Calculated properties

- Ba2ThS6 in P4_2/nmc, No. 137: r2SCAN+rVV10 convex hull distance ΔE_hull 0.0 meV/atom, cohesive energy of the solid 5.20 eV/atom, ρ 4.80 g/cm3, formation energy E_f calculated with spin–orbit coupling (SOC) -1.944 eV/atom